Calculated properties

Calculations on an O atom (neighbours Ga at 1.84 Å (which has 5 O), Ga at 1.86 Å (4 O), Ga at 1.96 Å (3 O); 2.85 Å from the defect) at an O vacancy (charge 0; the missing O was bonded to 3 Ga; nearest metals Ga at 1.5 Å, Ga at 1.9 Å, Ga at 2.2 Å, Ga at 3.1 Å and Zn at 3.4 Å) in amorphous Ga-Zn oxide (Ga:Zn = 2:1) (1 eV broadening, energy scale calibrated to ZnO's measured peak) with r²SCAN with half a core hole (remark: not checked against measurements; a learned potential made the glass; includes a lasting rearrangement of the glass) yield a peak absorption cross section at the oxygen K edge (1st peak out of 3) of 1.37 Mb, an absolute height of the 2nd of 3 peaks in the oxygen K-edge absorption spectrum of 1.25 Mb and a photoabsorption cross-section σ at the 3rd of 3 O K-edge peaks of 0.48 Mb.
Calculations on acidic Ti–O hydrolysis (cluster: Ti(OH)3-OTi(OH)3, model for: TiO2, etchant: aq. H3O⁺) (reactants plus 2 explicit H2O, etchant conc. 1 M, hydrolysis route) with ωB97M-V/C-PCM//B3LYP-D4 (remark: this method missed its lab check; the metal has fewer neighbors than in many solids, so may react far more easily than its film; the metal may hold too few waters; ωB97M-V's barriers on metals are below measured ones; forms with a further bridge, which can be much lower, were left out) yield an overall free-energy barrier ΔG‡ (25 °C, largest climb from the reactants or any earlier minimum) of 34.9 kJ mol⁻¹ and a log10 of the Eyring rate constant per bond (s⁻¹) at 25 °C and 1 M etchant of 6.7.
With DD-r²SCAN, we obtain for Nb on Zr's site next to interstitial H in monoclinic ZrO2 (space group P21/c) (in its lowest form at each charge) (remark: not checked against measurements) a minimum principal component of the elastic dipole tensor for q = 0 (positive = expansive) of -5.1 eV, a second-largest principal component of the elastic dipole tensor for charge state 0 (positive if the defect expands the lattice) of -2.3 eV and a maximum eigenvalue of the elastic dipole tensor Pij for q = 0 (positive = expansive) of -0.7 eV.
Calculations on the band of the O-H stretch of weakly hydrogen-bonded OH bonded to Ga and In (one mode per cell) at the reacting site before the step O-H* + O-SiH3* → (O)2SiH2* + H2 (earlier: SiH3(NiPr2) binds at O-H and loses NiPr2 as HNiPr2) on amorphous InGaZnO4 with a surface OH density of 6.9 nm⁻² (cell area 1.2 nm²) with PBEsol (remark: one small patch, and a learned potential made the glass) yield a bond length averaged over the stretching bonds of 0.982 Å.
Calculations on the ligand transfer O* + SOBr2 → O-SOBr* + Br*, which hands Br to a top Zn atom (originally bonded to 3 O) on bare wurtzite ZnO(10-10) (1.34 nm² cell) with HSE06-D3(BJ)//r²SCAN+rVV10 (remark: not checked against measurements; other bonds change too) yield a ΔE_rxn (separated reactants → product) of -3.30 eV.
Calculations on the antipolar Pbca phase of ZrO2 with Ca and Nb substituted on 3.12% and 6.25% of the cation sites, respectively (cell and ions relaxed to zero stress, single Zr29Nb2CaO64 SQS cell) with r²SCAN+rVV10 yield a mean Nb charge state from Bader partitioning, positive for electron loss of 2.88 e, a mean Zr charge state from Bader partitioning, positive for electron loss of 2.69 e, a mean Ca charge state from Bader partitioning, positive for electron loss of 1.58 e and a mean O charge state from Bader partitioning, positive for electron loss of -1.33 e.
Calculations on the band of the O-H stretch of weakly hydrogen-bonded OH bonded to Si (the higher in wavenumber of 2 such; one mode per cell) at the reacting site after the step Mg-O-H* + HfCl4 → Mg-O-HfCl3* + HCl (earlier: MgCp2 binds at O-H and loses Cp as CpH, then H2O replaces the grafted group's Cp with OH, releasing CpH) on hydroxylated α-cristobalite SiO2(101) (single silanols, 4.9 OH/nm²) (cell area 1.6 nm²) with PBEsol (remark: not checked against measurements; the product may have lower forms) yield an infrared intensity per cell for polarization perpendicular to the surface of 2.9 km/mol.
Calculations on a supported Mg_6 cluster on hydroxylated α-Al2O3(0001) at a bridging-OH density of 15.3 nm⁻² (lowest-energy structure found, unreacted with the surface) with PBEsol (remark: the same calculation in r2SCAN+rVV10 missed its lab check) yield an average adatom–adatom binding energy per atom of the cluster, isolated-adatom reference (positive = attractive) of 0.38 eV, a detachment energy of one atom to an isolated adatom of 0.10 eV, an excess energy per atom relative to the bulk metal of 0.92 eV, an Eb = (E_slab + n E_atom − E_cluster/slab)/n of 0.80 eV, an energy required to break up into separate 4- and 2-atom clusters on the surface of 0.52 eV and an energy required to break up into separate 3- and 3-atom clusters on the surface of 0.41 eV.
Calculations on I/Si(100), coverage 5.1 I nm⁻², adsorbed on the clean p(2×2) buckled-dimer reconstruction (1.18 nm² surface cell) with r²SCAN+rVV10 yield a number of cleaved back bonds in the supercell of 0.
With RPBE on rescaled PBEsol geometries, we obtain for the [-12-10]-oriented step edge on the (10-10) face of Co (cobalt) (space group P6_3/mmc) (no reconstruction, monolayer-high) (remark: not checked against measurements; not resolved from the numerical error) a step interaction parameter A (E_int/L = A/w² for step length L and terrace width w) of 62 meV Å.
With PBEsol ΔSCF on HSE06 geometries, we obtain for an O atom (bonded to 1 S at 1.51 Å and 2 Hf at 2.27 to 2.35 Å; bonded to the added S; 1.5 Å into the amorphous HfO2 from the interface) at an O vacancy with added S (charge +6; 2.2 Å into the amorphous HfO2 from the interface) in a stack of amorphous HfO2 film on amorphous In2O3 (remark: atoms' shifts narrowly missed their lab check; one small model of the interface; includes a wider rearrangement of the stack) an O 1s chemical shift relative to the same atom in the absence of the defect of 3.59 eV, an O 1s initial-state shift referenced to the same atom without the defect of 3.05 eV and an O 1s ΔBE, final-state part (with defect minus without, same atom) of 0.54 eV.
Calculations on an O atom (bonded to 1 In and 3 Zn at 1.92 to 2.19 Å) in amorphous In-Zn oxide (In:Zn = 1:2) (defect-free, quenched sample 7) with LAK on r²SCAN geometries (remark: such values missed their lab check; a learned potential made the glass) yield a C_Q(¹⁷O) of 1.84 MHz.
Calculations on a Si DB (back bonds: 2 Ge, 1 Si) near the HfO2/SiO2/Si0.75Ge0.25(001) interface (Si0.75Ge0.25 pseudomorphic to Si) (0.6 Å into the Si0.75Ge0.25 from interface 4, the lower (001) face of Si0.75Ge0.25 against SiO2, total charge +1, reaction: Si-H → H in one of that atom's back bonds) with HSE06 + transition-state theory with a kT/h prefactor (remark: one path at one site in one model; a carrier stays in the bands, so the reacting atoms have another charge; this method missed its lab check) yield a log10 kf (kf in s⁻¹, ZPE-corrected) at 125 °C of -6.1, a log10 kf (kf in s⁻¹, ZPE-corrected) at 400 °C of 1.9, a log10 of the ZPE-corrected reverse rate constant in s⁻¹ at 125 °C of 10.2 and a log10 of the ZPE-corrected reverse rate constant in s⁻¹ at 400 °C of 11.5.
Calculations on Hf on Ni's site in amorphous Ni50Ta50 (mean over sites) with r2SCAN (remark: a learned potential made the glass) yield a Bader partial charge of hafnium of 1.11 e, a Bader region volume of the Hf atom of 13.8 Å³, a Hf magmom of 0 Bohr magnetons and a nearest-neighbor distance of Hf of 2.45 Å.
With detailed balance with unit sticking on r²SCAN+rVV10//rev-vdW-DF2, we obtain for CH3OH adsorbed on the TiSi2 (131) facet terminated by silicon and titanium (C54 structure, a axis shortest, c axis longest) (remark: the same calculation in rev-vdW-DF2 missed its lab check on binding energies) a log10 of the desorption rate constant in s⁻¹ at 200 °C of 1.5, a log10 of the desorption rate constant in s⁻¹ at 300 °C of 4.0 and a log10 of the desorption rate constant in s⁻¹ at 400 °C of 5.7.
Calculations on a Si–O defect pair (Si_Ga–O_As) in zinc blende gallium(III) arsenide (space group F-43m) (Cs geometry, charge q = +2) with HSE06 at r²SCAN's lattice yield a bond length r(O–Si) at the defect centre (64-site cell, one-point Brillouin-zone sampling) of 1.628 Å.